Calculated properties

Formula  Symmetry  Case  Theory  Remark  Result
initially bare cubic TaN(100) with 2.6 N per nm² removed and 3 Cl put in place of each  -  0.77 nm^2 surface supercell  r2SCAN+rVV10  r2SCAN+rVV10's magnetism here may be an artefact; the starting surface has a lower form  mean Bader charge of added Cl bonded to 1 Ta -0.57 e; mean Cl-Ta bond length for added Cl bonded to 1 Ta 2.321 Å
tetragonal BaMg4Si3  No. 123  DFT-r2SCAN optimised crystal structure  PBEsol + Boltzmann transport with a constant relaxation time  the same calculation in r2SCAN missed its lab check on Hall coefficients for a constant mean free path  ordinary low-field Hall coefficient R_H for B ∥ a at 295 K (negative for electrons) 10.5 ×10⁻¹⁰ m³/C; ordinary weak-field Hall coefficient at 295 K with the field along the c axis (negative for electron-like carriers) -7.71 ×10⁻¹⁰ m³/C; ordinary ⟨R_H⟩ (295 K, B → 0, orientation average) 4.43 ×10⁻¹⁰ m³/C
the reaction CHCHCCH* → C2H2* + CHC* on Si-terminated IrSi(011) (axes b < a < c)  -  -  RPBE//rev-vdW-DF2  -  activation barrier relative to the adsorbed reactant 2.43 eV
Ga-P bond breaking by OH⁻(aq) in GaP modeled as a Ga(OH)2(H2O)-PH2 cluster  -  hydrolysis in 1 M etchant with 2 extra explicit solvent waters  PBE0-D3(BJ)/SMD//B3LYP-D4  this method missed its lab check; the metal has fewer neighbors than in many solids, so may react far more easily than its film; the metal may hold too few waters; ωB97M-V's barriers on metals are below measured ones  activation free energy at 25 °C (largest rise from the reactants or any earlier minimum) 96.1 kJ mol⁻¹; lg(k/s⁻¹) per bond from Eyring theory at 25 °C and c(etchant) = 1 mol/L -4.0
an As vacancy near the interface of Al2O3 on cation-terminated In0.5Ga0.5As(001)  -  7.9 Å into the In0.5Ga0.5As from interface 2, the lower cation-terminated (001) face of In0.5Ga0.5As against Al2O3, at a site bonded to 2 Ga + 2 In  hybrid DFT (HSE06)  one site in one model; the defect moves or rebonds away from this site; includes a wider rearrangement of the stack; not converged with the cell's size; this method missed its lab check  effective correlation energy U (negative for negative-U behavior), charge state -2 -0.14 eV
tetragonal (P42/nmc) HfO2 with La on 3.12% of the cation sites and Nb on 3.12% of the cation sites  -  stress-free, one quasi-random Hf30LaNbO64 cell  DFT (r2SCAN)  not checked against measurements; the tetragonal cell is distorted, and is tetragonal only on average  shortest edge length of the pseudo-cubic unit cell 5.084 Å; pseudocubic lattice parameter b_pc, with a_pc ≤ b_pc ≤ c_pc 5.101 Å; longest cell edge in the pseudocubic setting 5.242 Å
alpha-alumina  No. 167  C–N complex (C_O–N_O), charge +3, C1 symmetry, local vibrational mode: the highest of 2, shared by the defect's C and N  DFT (r2SCAN)  -  kinetic energy distribution (KED) fraction for the C atom in the defect 0.54; kinetic energy distribution (KED) fraction for the N atom in the defect 0.45; tilt of the defect C atom's oscillation direction away from the c-axis 52 degrees
gaseous GaCl3(CO)  -  name: carbonyltrichlorogallium  binary-encounter-Bethe (BEB) theory on Hartree-Fock orbitals with an ωB97M-V threshold  not checked against measurements  total EI cross section (12 eV) 0.0442 Å²; total EI cross section (15 eV) 1.30 Å²; total EI cross section (20 eV) 4.39 Å²; total EI cross section (30 eV) 8.86 Å²; total EI cross section (50 eV) 12.7 Å²; total EI cross section (70 eV) 13.7 Å²